When GaInAsBi (R3m, #160) is calculated with GGA-PBE, the bulk modulus is 42 GPa.
Experiment gives Ru (P63/mmc) a bulk modulus of 316 GPa. We ran GGA-PBEsol on face-centered cubic elemental ruthenium and found that its bulk modulus is 343 GPa.
We ran MACE-MPA-0 (machine-learned potential) on Zr<sub>3</sub>Ti<sub>3</sub>MoN<sub>7</sub> (Cm, #8) and found that its bulk modulus is 250 GPa.
When CsCdBr3 (Pm-3m) (on the lattice of CsPbBr3) is calculated with GGA-PBEsol, the bulk modulus is 9 GPa.
We ran MACE-MPA-0 (machine-learned potential) on Li<sub>2</sub>TiWO<sub>6</sub> (R3, #146) and found that its bulk modulus is 103 GPa.
When Pr<sub>2</sub>V<sub>2</sub>O<sub>7</sub> (Fd-3m, #227) is calculated with PET-OMat-S (machine-learned potential), the bulk modulus is 173 GPa.
When GeSc<sub>2</sub>Te<sub>4</sub> (Cmme, #67) is calculated with PET-OMAD-S (machine-learned potential), the bulk modulus is 48 GPa.
We ran DFT-LDA on ordered AlSb<sub>0.5</sub>As<sub>0.5</sub> (P-4m2, #115) and found that its bulk modulus is 65 GPa.